First-principles data

Compound  Symmetry  Case  Method  Result
ordered Al0.625Ga0.375As  Pmm2, No. 25  -  r2SCAN meta-GGA  ρ_calc 4.289 g cm⁻³; ⟨d_NN⟩ 2.455 Å; a 4.013 Å; b 8.027 Å; c-axis lattice parameter 11.34 Å; Al-site bond length averaged over the 4 nearest neighbours 2.455 Å
AgH2OCl  Pmma  -2% biaxial strain in the (001) plane  r2SCAN meta-GGA  longest center-to-vertex distance in the Cl coordination polyhedron 2.239 Å; lattice strain perpendicular to the (001) planes 2.708 %